Simulation summary

RbTmZnTe3 (#63) / r2SCAN+rVV10 / formation energy: -1.27 eV per atom
CuAu8Zn2 (#12) / DFT (r2SCAN) / formation energy: -0.10 eV per atom
Sc4RuZn3 (#123) / DFT (r2SCAN) / formation energy: -0.49 eV per atom
BiZrNbO6 (#163) / DFT (r2SCAN) / formation energy: -2.71 eV per atom
tetragonal BaC2 (I4/mmm) / DFT (r2SCAN) / formation energy: -0.09 eV per atom [measured: formation enthalpy -18 kcal/mol (298 K)]
NaMn(AsO4)(CO3) (#4) / r2SCAN+U / formation energy: -1.66 eV per atom
Ba2CaIn3Sn4 (#115) / DFT (r2SCAN) / formation energy: -0.52 eV per atom
Sr2Pt3Zn4 (Cmce) / DFT (r2SCAN) / formation energy: -0.65 eV per atom
tantalum diselenide (#12) / r2SCAN+rVV10 / formation energy: -0.92 eV per atom
CuP2Se (Pbca) / r2SCAN+rVV10 / formation energy: -0.17 eV per atom
Cs2Mg3NpF12 (#166) / r2SCAN+U / formation energy: -3.69 eV per atom
TmCo2B2C (#139) / DFT (r2SCAN) / formation energy: -0.46 eV per atom
TlAgLaCl5 (#15) / r2SCAN+rVV10 / formation energy: -1.81 eV per atom
Ac2Au3Al4Sn (#115) / DFT (r2SCAN) / formation energy: -0.73 eV per atom
Cr3RhIr4 (#139) / DFT (r2SCAN) / formation energy: -0.23 eV per atom
Y3Mn2Ge7 (#65) / DFT (r2SCAN) / formation energy: -0.48 eV per atom